Relaxed structures from a DFT study of N on B's site next to a vacancy of B in BN (P63/mmc); at the measured lattice

They can include metastable forms, forms that only their symmetry keeps from distorting, and reference structures, such as a clean host or a free molecule. Many lattices were held, and may come from another functional. Learned potentials proposed many of the starting structures, and made any amorphous part.

A supercell with the defect (82 B and 85 N atoms, charge +1, net moment 2 μB), relaxed in HSE06:
167
Lattice="-8.764 6.5056 -6.661 -8.764 6.5056 6.661 8.764 6.5056 -6.661" pbc="T T T"
N -0.022 11.636 -11.658
B -1.278 12.35 -11.657
N -1.307 13.808 -11.657
B -6.258 9.399 -8.329
B -3.754 9.398 -8.329
B -1.25 9.398 -8.325
B 1.254 9.398 -8.322
B 3.76 9.398 -8.326
N -5.006 10.12 -8.33
N -2.502 10.12 -8.327
N 0.002 10.121 -8.321
N 2.506 10.121 -8.314
B -5.006 11.567 -8.326
B -2.502 11.567 -8.324
B 0.001 11.566 -8.322
N -6.258 12.289 -8.327
N -3.754 12.289 -8.326
N -1.25 12.289 -8.323
B -6.258 13.735 -8.327
B -3.754 13.735 -8.324
B -1.25 13.735 -8.324
N -5.006 14.458 -8.33
N -2.502 14.457 -8.327
B -5.004 15.903 -8.327
N -6.258 16.626 -8.338
N -6.284 5.129 -4.997
N -3.775 5.105 -4.996
N -1.266 5.081 -4.996
N 1.242 5.059 -4.995
N 3.747 5.056 -4.995
N 6.251 5.09 -4.996
B -5.029 5.84 -4.996
B -2.52 5.817 -4.996
B -0.014 5.793 -4.995
B 2.49 5.775 -4.995
B 4.993 5.782 -4.996
B -7.54 5.86 -4.997
N -0.017 7.241 -4.995
N 2.484 7.222 -4.995
N 4.982 7.223 -4.996
N -7.567 7.313 -4.997
N -5.044 7.288 -4.997
N -2.527 7.264 -4.996
B 1.234 7.947 -4.995
B 3.739 7.912 -4.995
B -8.83 8.041 -4.996
B -6.303 8.017 -4.997
B -3.784 7.996 -4.996
B -1.271 7.974 -4.996
B 6.191 7.991 -4.996
N -3.788 9.442 -4.996
N -1.263 9.422 -4.996
N 1.255 9.399 -4.995
N 3.763 9.356 -4.995
N -8.885 9.503 -4.996
N -6.322 9.463 -4.997
B -0.006 10.129 -4.995
B 2.51 10.085 -4.995
B -10.162 10.237 -4.996
B -7.587 10.188 -4.997
B -5.049 10.169 -4.997
B -2.525 10.151 -4.996
N -7.565 11.631 -4.997
N -5.037 11.614 -4.997
N -2.515 11.597 -4.996
N 0.01 11.577 -4.996
N -10.112 11.71 -4.997
B -6.289 12.342 -4.997
B -3.773 12.326 -4.996
B -1.257 12.309 -4.996
B -8.797 12.376 -4.997
N -8.747 13.806 -4.997
N -6.264 13.788 -4.997
N -3.762 13.772 -4.997
N -1.248 13.753 -4.996
B -9.969 14.528 -4.997
B -7.497 14.527 -4.997
B -5.01 14.506 -4.997
B -2.507 14.487 -4.996
N -10.009 15.959 -4.997
N -7.515 15.97 -4.997
N -5.018 15.954 -4.997
B -8.763 16.695 -4.997
B -6.266 16.692 -4.997
B -2.502 2.892 -1.668
B 0.002 2.893 -1.666
N -3.754 3.615 -1.668
N -1.25 3.615 -1.663
N 1.254 3.615 -1.666
B -6.258 5.06 -1.655
B -3.751 5.059 -1.658
B -1.251 5.061 -1.668
B 1.254 5.061 -1.665
N -7.51 5.783 -1.652
N -2.502 5.784 -1.668
N 0.002 5.784 -1.664
B -7.511 7.23 -1.659
B -5.006 7.23 -1.655
B -2.501 7.228 -1.665
B 0.002 7.229 -1.667
N -8.762 7.952 -1.662
N -6.258 7.952 -1.653
N -3.754 7.952 -1.653
N -1.25 7.952 -1.663
N 1.254 7.953 -1.668
B -11.266 9.398 -1.663
B -8.762 9.398 -1.665
B -6.258 9.399 -1.663
B -3.754 9.398 -1.663
B -1.25 9.398 -1.667
B 1.254 9.398 -1.67
N -12.518 10.12 -1.663
N -10.014 10.121 -1.667
N -7.51 10.121 -1.664
N -5.006 10.12 -1.661
N -2.502 10.12 -1.664
N 0.002 10.121 -1.67
B -15.022 11.566 -1.676
B -12.515 11.565 -1.673
B -10.015 11.567 -1.663
B -7.51 11.567 -1.666
B -5.006 11.567 -1.666
B -2.502 11.567 -1.667
B 0.001 11.566 -1.67
N -13.769 12.289 -1.693
N -11.266 12.289 -1.663
N -8.762 12.289 -1.667
N -6.258 12.289 -1.665
N -3.754 12.289 -1.665
N -1.25 12.289 -1.668
B -13.77 13.736 -1.675
B -11.266 13.734 -1.666
B -8.762 13.735 -1.664
B -6.258 13.735 -1.665
B -3.754 13.735 -1.667
B -1.25 13.735 -1.668
N -15.022 14.457 -1.678
N -12.518 14.457 -1.677
N -10.014 14.458 -1.668
N -7.51 14.458 -1.662
N -5.006 14.458 -1.662
N -2.502 14.457 -1.665
N -5.005 5.783 -1.637
N -2.66 2.957 1.665
N -3.881 3.626 1.666
N -6.214 5.034 1.666
B -7.513 5.787 1.666
B -5.099 5.841 1.666
N -2.54 5.915 1.664
N -7.489 7.225 1.666
N -4.945 7.21 1.666
N -2.441 7.271 1.665
B -8.761 7.962 1.666
B -6.25 7.957 1.666
B -3.704 7.977 1.665
N -11.275 9.427 1.665
N -8.764 9.404 1.665
N -6.249 9.389 1.666
N -3.739 9.406 1.665
B -10.023 10.141 1.665
B -7.515 10.121 1.666
B -5.002 10.121 1.666
B -12.528 10.163 1.665
B -2.497 10.157 1.665
N -7.51 5.783 4.983
B -7.511 7.23 4.99
N -8.762 7.952 4.992
